Computed values

With r2SCAN meta-GGA, we obtain for an O atom (bonded to 2 Ga and 1 Zn; 1.90 Å from the defect) at interstitial H (charge -1; as a hydroxyl; nearest metals Ga at 2.3 Å, Ga at 2.4 Å, Ga at 2.7 Å, Zn at 2.7 Å and Zn at 2.7 Å) in a-InGaZnO4 (remark: such values missed their lab check; a learned potential made the glass; the structure isn't a minimum in HSE06; it may ionize in a larger cell; metals trap two of the electrons, and in HSE06 such forms are almost never as stable as charge +1; includes a lasting rearrangement of the glass; the sign means little, as η is near 1) a ¹⁷O quadrupole coupling C_Q (eQV_zz/h) of 4.99 MHz and an asymmetry ηQ of the quadrupole coupling tensor of 0.93.